First-principles data

hybrid DFT (HSE06) gives PbS2 (lead(IV) sulfide) (space group I4/mcm, no. 140) a calculated Eg of 0.5 eV.
DFT (r2SCAN) gives Zr4GeSi (space group P4/mcc) a calculated Eg of 0.0 eV.